a (201)-oriented orthorhombic BiSbSe3 surface (Pnma, No. 62) was studied in r²SCAN+rVV10, where its surface energy equals 0.30 J/m².

a (0001)-oriented rhombohedral Th4AuAs3 surface (R-3m, No. 166) was studied in r²SCAN+rVV10, where its surface energy equals 1.61 J/m².

a (100)-oriented cubic CaPb3Se4 surface (Pm-3m, No. 221) was studied in r²SCAN+rVV10, where its surface energy equals 0.41 J/m².

Within r²SCAN+U, a (10-14)-oriented rhombohedral Na2Ni3Cl8 surface (R-3m, No. 166) is found to have a surface energy of 0.28 J/m².

Within r²SCAN, a (120)-oriented orthorhombic Ti3Mo13 surface (Amm2, No. 38) is found to have a surface energy of 3.15 J/m².

a (110)-oriented tetragonal NaAlPo2 surface (I-42d, No. 122) was studied in r²SCAN, where its surface energy equals 0.27 J/m².

Within r²SCAN, a (0001)-oriented rhombohedral CoMnO3 surface (R-3, No. 148) is found to have a surface energy of 1.08 J/m².

Within r²SCAN, a (010)-oriented monoclinic MnFe3Al surface (P21/c, No. 14) is found to have a surface energy of 2.01 J/m².

The (331) surface of AsTeBr (F-43m) was studied in r²SCAN+rVV10, where its surface energy equals 0.26 J/m².

A (013) slab of cyclododecasulfur (S) was studied in r²SCAN+rVV10, where its surface energy equals 0.15 J/m².

a (110)-oriented cubic MgZr2O2N2 surface (F-43m, No. 216) was studied in r²SCAN, where its surface energy equals 1.39 J/m².

Within r²SCAN, a (10-1)-oriented triclinic Fe3ReO8 surface (P1, No. 1) is found to have a surface energy of 0.38 J/m².